LiSmO2 in No. 62; r2SCANh (remark: 4f moments left out); net moment: 0.00 μB per atom
CaNb2S6 in P-1; DFT-r2SCAN; net moment: 0.00 μB per atom
Fe3GaO6 in R-3; r2SCAN+U; net moment: 0.00 μB per atom
BiScTe3 in P63mc; r2SCAN+rVV10; net moment: 0.00 μB per atom
Fe2HfSe4 in No. 2; r2SCAN+rVV10; net moment: 0.04 μB per atom
VCu3P2 in No. 4; r2SCAN+rVV10 (remark: the magnetic order is undecided); net moment: 0.04 μB per atom
AgZrO3 in No. 139; DFT-r2SCAN (remark: the magnetic order is undecided); net moment: 0.14 μB per atom
NaTlRhMo2O3(PO4)3 in No. 2; r2SCAN+U; net moment: 0.00 μB per atom
Pd2HfTaSe6 in No. 8; r2SCAN+rVV10; net moment: 0.00 μB per atom
Mg2Ti(CN2)N2 in No. 13; r2SCAN+rVV10; net moment: 0.00 μB per atom
Ti5NiN in No. 227; DFT-r2SCAN (remark: the magnetic order is undecided); net moment: 0.00 μB per atom
GaSiBO5 in No. 15; DFT-r2SCAN; net moment: 0.00 μB per atom